{"compound": "ZrO2:Sr,Mo (3.12 and 3.12 cat%, respectively) in the monoclinic P21/c phase", "system": "unstressed, disorder represented by a single Zr30SrMoO64 quasirandom cell", "method": "DFT (PBEsol)", "mean static dielectric constant at fixed strain": 21.8, "ε_min^S (static, smallest principal value)": 17.6, "intermediate principal static κ at fixed strain": 22.9, "ε_max^S (static, largest principal value)": 24.9}
{"compound": "NHNH on F-precovered Ru(0001) (9.8 F/nm²)", "system": "periodic surface cell of 1.02 square nanometres", "method": "RPBE//rev-vdW-DF2", "remark": "the same calculation in rev-vdW-DF2 missed its lab check on clean surfaces", "adsorption energy ΔE_ads (exothermic negative) [eV]": -1.24, "coverage-induced change in adsorption energy from the clean surface (positive if weaker) [eV]": 0.40}
{"compound": "wurtzite Al0.75Sc0.25N alloyed with Mg and Si at 4.17% and 4.17% of the cation sites, respectively", "system": "unstressed, disorder represented by a single Al32Sc12Si2Mg2N48 quasirandom cell", "method": "r2SCAN meta-GGA", "remark": "not checked against measurements", "lattice constant a [angstrom]": 3.227, "lattice parameter c [angstrom]": 5.009}
{"compound": "gaseous Mg(OH)⁺", "system": "singlet, cation of: hydroxomagnesium", "method": "ωB97X-D3(BJ)", "harmonic vibrational frequency of mode 1 of 4 (ascending order) [cm-1]": 102, "harmonic vibrational frequency of mode 2 of 4 (ascending order) [cm-1]": 129, "harmonic vibrational frequency of mode 3 of 4 (ascending order) [cm-1]": 911, "harmonic vibrational frequency of mode 4 of 4 (ascending order) [cm-1]": 4034}
{"compound": "InGaZnO4 in the amorphous phase", "system": "O atom (bonded to 3 In; 3.02 Å from the defect) at an O vacancy holding two H (charge 0; as two H on metals; the missing O was bonded to 1 In, 1 Ga and 1 Zn; nearest metals Ga at 1.9 Å, Zn at 2.3 Å, In at 2.5 Å, Ga at 2.8 Å and Ga at 3.1 Å)", "method": "LAK on r2SCAN geometries", "remark": "such values missed their lab check; a learned potential made the glass; includes a lasting rearrangement of the glass", "oxygen-17 quadrupolar coupling C_Q [MHz]": 4.31}
{"compound": "RuF2Cl + F⁺ + 2e⁻ channel in the electron ionization of gas-phase RuF3Cl", "method": "CCSD(T)//ωB97X-D3(BJ)", "remark": "not checked against measurements; some of this molecule's thresholds have a large triples correction; a ground state's spin is unsure", "thermochemical onset at 0 K [eV]": 20.49}
{"compound": "C in an interstitial site at the commensurate Al3Sc(111)/TaN(0001) interface, TaN in the WC-type structure with Ta termination", "system": "1 solute per 0.87 nm², 1:4 surface unit cell match, twist angle 0°, TaN strain -1.6% and -1.6%", "method": "RPBE", "remark": "not checked against measurements; an idealized interface, with no sites tried inside the TaN", "energy of the solute at its most stable segregation site minus that at an interstitial site in bulk Al3Sc [eV]": -0.61}
{"compound": "a free-standing (100) film of 6 cation layers cut from polar orthorhombic (Pca21) HfO2", "system": "polar axis c, with 1 HF taken up on each face per 25 Å² cell", "method": "LDA on r2SCAN+rVV10 geometries", "remark": "not checked against measurements; sensitive to the arrangement of H", "vacuum-level difference ΔE_vac between the two sides (absolute value) [eV]": 0.00}
{"compound": "Cu(111) (clean surface)", "system": "tetrakis(tert-butoxo)hafnium adsorbed on a full inhibitor layer of pyridine (bound by pyridine → C5H4N* + ½ H2; 4.7 per nm²), 1.48 nm² periodic slab model", "method": "transition-state theory on r2SCAN+rVV10", "remark": "not checked against measurements; with estimated vibrations", "common logarithm of k_des in s⁻¹ for the molecularly adsorbed species leaving intact at 150 °C": 11.7}
{"compound": "reaction [Ru(H2O)6]³⁺ + C3H3NS ⇌ [Ru(C3H3NS)(H2O)5]³⁺ + H2O in aqueous solution", "system": "ligand, in any protonation state: thiazole", "method": "ωB97M-V/SMD//B3LYP-D4 with 12 explicit outer waters", "remark": "this method missed its lab check; the method's mean absolute error on like measurements is 1.8 log units", "binding constant expressed as log10 K at 25 °C": 7.9, "standard Gibbs free energy of reaction at 25 °C [kJ mol⁻¹]": -44.9}
{"compound": "calcium-doped tetragonal Hf0.5Zr0.5O2 (space group P42/nmc) with Ca on 3.12% of its cation sites and compensating vacancies on 1.56% of its O sites", "system": "in-plane lattice fixed to the polar phase's (111) plane at 0% biaxial strain, most stable orientation of this phase, one Zr16Hf15CaO63 special quasirandom structure", "method": "r2SCAN meta-GGA", "remark": "not checked against measurements", "direction-averaged optical permittivity": 4.85}
{"compound": "a-InGaZnO (In:Ga:Zn = 4:1:1)", "system": "O atom (bonded to 3 In and 1 Zn; 2.70 Å from the defect) at an O vacancy holding two H (charge +2; as one H on metal and a hydroxyl; the missing O was bonded to 2 In, 1 Ga and 1 Zn; nearest metals In at 1.6 Å, Ga at 2.4 Å, In at 2.5 Å, Zn at 2.8 Å and In at 3.7 Å)", "method": "LAK on r2SCAN geometries", "remark": "such values missed their lab check; a learned potential made the glass", "oxygen-17 quadrupolar coupling C_Q [MHz]": 3.37}
{"compound": "ytterbium-doped tetragonal HfO2 (space group P42/nmc) with Yb on 6.25% of its cation sites and compensating vacancies on 1.56% of its O sites", "system": "unstressed, disorder represented by a single Hf30Yb2O63 quasirandom cell", "method": "r2SCAN meta-GGA", "remark": "not checked against measurements; the tetragonal cell is distorted, and is tetragonal only on average", "direction-averaged optical permittivity": 4.66}
{"compound": "dissociation of adsorbed AlH2 into adsorbed AlH and H on Mo(110)", "method": "harmonic transition-state theory on optB88-vdW//rev-vdW-DF2", "remark": "the same calculation in rev-vdW-DF2 missed its lab check on barriers; no saddle, as the path falls straight to the products", "log10 kf(200 °C) in s⁻¹": 13.0, "log10 kf(300 °C) in s⁻¹": 12.9, "log10 kf(400 °C) in s⁻¹": 12.9, "log₁₀(k_−1/s⁻¹), reverse step, per site with θ = 1 for each reacting adsorbate, T = 300 °C": 11.7}
{"compound": "amorphous In-Zn oxide (In:Zn = 2:1)", "system": "O atom (bonded to 2 In and 2 Zn; 2.85 Å from the defect) at interstitial H (charge -1; as a hydroxyl; nearest metals Zn at 2.6 Å, In at 2.7 Å, In at 2.8 Å, Zn at 2.9 Å and In at 3.1 Å)", "method": "HSE06 on r2SCAN geometries", "remark": "such values missed their lab check; a learned potential made the glass; it may ionize in a larger cell; metals trap two of the electrons, and in HSE06 such forms are almost never as stable as charge +1", "oxygen-17 quadrupolar coupling C_Q [MHz]": 1.23}
{"compound": "beta-Si3N4", "system": "Fe in an interstitial position (Fe_{i}), charge -2, spin 1, about Cs symmetry, nucleus: N with 3 Si at 1.75 to 1.79 Å, 2.45 Å from the atom with the most spin", "method": "r2SCAN on HSE06 geometries", "¹⁴N quadrupole coupling constant e²qQ/h [MHz]": -1.62, "Voronoi atomic spin population ρ [electrons]": 0.007}